Simulation summary

formula & system & functional & remark & result \\
\hline
Sb$_2$Te$_3$ & tellurium recoil atom, tetradymite structure, PKA bonded to 6 Sb, 140-atom supercell at 0 K, r2SCAN+rVV10 lattice, recoil about 3° off a bond axis, pointing toward that neighbour, 3° from the nearest bond direction, 132° from the c axis, impact parameter 0.2 Å with the Sb atom 3.2 Å ahead, single trajectory at 9.09 eV recoil energy & r2SCAN molecular dynamics & - & number of displaced atoms remaining (interstitial, off-site or antisite) 1; like-atom replacement count 0.00; final PKA displacement 0.1 Å \\
the gas-phase protolysis WHCp2Cl + HCl → WCp2Cl2 + H2 & - & transition-state theory with Eckart tunneling on ωB97M-V//ωB97X-D3(BJ) & this method missed its lab check on rates & log₁₀ of the rate coefficient in cm³ molecule⁻¹ s⁻¹ at 100 °C in the high-pressure limit -32.4; log₁₀ of the rate coefficient in cm³ molecule⁻¹ s⁻¹ at 200 °C in the high-pressure limit -28.2; log₁₀ of the rate coefficient in cm³ molecule⁻¹ s⁻¹ at 300 °C in the high-pressure limit -25.5; log₁₀ of the rate coefficient in cm³ molecule⁻¹ s⁻¹ at 400 °C in the high-pressure limit -23.5 \\